First-principles data

Formula & Space group & System & Functional & Magnetic moment of H [μB] \\
\hline
Co & Fm-3m & interstitial H, 108-site supercell & r2SCAN & 0.02 \\